Calculated properties

Q: What does PET-MAD-S 1.6 (machine-learned potential) give for Pb4CdSe5 (R-3m, rhombohedral)?
A: The c44 is 28.09 GPa, the VRH Poisson's ratio is 0.328, the longitudinal sound velocity vl (polycrystalline) is 3.129 km/s, the transverse wave speed cT in a polycrystalline solid is 1.583 km/s and the Debye temperature from elastic wave velocities is 173.8 K.

Task: estimate the Stillinger-Weber (force field) result for ordered Cd0.6Hg0.4S0.2Se0.8 (R3m, rhombohedral).
Answer: c44 24.08 GPa, VRH Poisson's ratio 0.287, longitudinal sound velocity vl (polycrystalline) 3.693 km/s, transverse wave speed cT in a polycrystalline solid 2.019 km/s and Debye temperature from elastic wave velocities 222.7 K

Q: What does PBEsol give for MgHfCo2 (Fm-3m)?
A: The c44 is 86.13 GPa, the VRH Poisson's ratio is 0.273, the longitudinal sound velocity vl (polycrystalline) is 5.221 km/s, the transverse wave speed cT in a polycrystalline solid is 2.917 km/s and the Debye temperature from elastic wave velocities is 402.8 K.

Q: What does MACE-MPA-0 (machine-learned potential) give for AgCeCu2 (P63/mmc, hexagonal)?
A: The c44 is 21.49 GPa, the VRH Poisson's ratio is 0.409, the longitudinal sound velocity vl (polycrystalline) is 3.248 km/s, the transverse wave speed cT in a polycrystalline solid is 1.274 km/s and the Debye temperature from elastic wave velocities is 160.0 K.

Q: What does PET-OMAD-S (machine-learned potential) give for WSiC2 (P63mc)?
A: The c44 is 57.88 GPa, the VRH Poisson's ratio is 0.347, the longitudinal sound velocity vl (polycrystalline) is 6.208 km/s, the transverse wave speed cT in a polycrystalline solid is 3.001 km/s and the Debye temperature from elastic wave velocities is 444.8 K.

Q: What does MACE-MPA-0 (machine-learned potential) give for YLuLa2O6 (P-3m1, trigonal)?
A: The c44 is 41.93 GPa, the VRH Poisson's ratio is 0.369, the longitudinal sound velocity vl (polycrystalline) is 4.979 km/s, the transverse wave speed cT in a polycrystalline solid is 2.266 km/s and the Debye temperature from elastic wave velocities is 295.2 K.

Q: What does PET-OMat-S (machine-learned potential) give for FePt2Cd (P4/mmm, tetragonal)?
A: The c44 is 65.11 GPa, the VRH Poisson's ratio is 0.338, the longitudinal sound velocity vl (polycrystalline) is 3.948 km/s, the transverse wave speed cT in a polycrystalline solid is 1.951 km/s and the Debye temperature from elastic wave velocities is 259.8 K.

Task: estimate the PET-OMAD-S (machine-learned potential) result for W2NbAl5 (I4/mmm, tetragonal).
Answer: c44 83.28 GPa and VRH Poisson's ratio 0.329

Task: estimate the MACE-MPA-0 (machine-learned potential) result for SrY2S3 (P-3m1) (P3m1 order with 33% unlike pairs).
Answer: c44 61.24 GPa, Γ-point frequency of the computational cell's topmost phonon branch 268.8 cm-1, VRH Poisson's ratio 0.252, longitudinal sound velocity vl (polycrystalline) 5.512 km/s, transverse wave speed cT in a polycrystalline solid 3.175 km/s and Debye temperature from elastic wave velocities 368.5 K

Task: estimate the PET-OMAD-S+D3(BJ) (machine-learned potential) result for RbMg4As3 (P4/mmm, tetragonal).
Answer: c44 14.35 GPa and VRH Poisson's ratio 0.221

Q: What does PET-OMat-S (machine-learned potential) give for RuCo4Ga3 (P4/mmm, tetragonal)?
A: The c44 is 125.3 GPa, the VRH Poisson's ratio is 0.317, the longitudinal sound velocity vl (polycrystalline) is 5.474 km/s, the transverse wave speed cT in a polycrystalline solid is 2.832 km/s and the Debye temperature from elastic wave velocities is 411.6 K.

Task: estimate the MACE-MPA-0 (machine-learned potential) result for Sc3C2 (R-3m, rhombohedral).
Answer: c44 1.78 GPa and VRH Poisson's ratio 0.368

Task: estimate the PET-MAD-S 1.6 (machine-learned potential) result for CuInSeS (P-4, tetragonal).
Answer: c44 33.61 GPa, VRH Poisson's ratio 0.343, longitudinal sound velocity vl (polycrystalline) 4.196 km/s, transverse wave speed cT in a polycrystalline solid 2.051 km/s and Debye temperature from elastic wave velocities 241.8 K

Q: What does PET-OMat-S (machine-learned potential) give for Hf6P2As (P-62m, hexagonal)?
A: The c44 is 82.30 GPa, the VRH Poisson's ratio is 0.304, the longitudinal sound velocity vl (polycrystalline) is 4.380 km/s, the transverse wave speed cT in a polycrystalline solid is 2.326 km/s and the Debye temperature from elastic wave velocities is 292.8 K.

Task: estimate the r2SCAN result for BaFeCoO6 (P312, trigonal) (under an applied pressure of 1.5 GPa).
Answer: c44 38.80 GPa, max. atomic spin moment ms 2.236 Bohr magnetons, VRH Poisson's ratio 0.335, longitudinal sound velocity vl (polycrystalline) 5.969 km/s, transverse wave speed cT in a polycrystalline solid 2.977 km/s and Debye temperature from elastic wave velocities 421.6 K

Q: What does PET-OMat-S (machine-learned potential) give for MnTiSb2 (P-3m1)?
A: The c44 is 81.12 GPa, the VRH Poisson's ratio is 0.268, the longitudinal sound velocity vl (polycrystalline) is 4.486 km/s, the transverse wave speed cT in a polycrystalline solid is 2.524 km/s and the Debye temperature from elastic wave velocities is 303.2 K.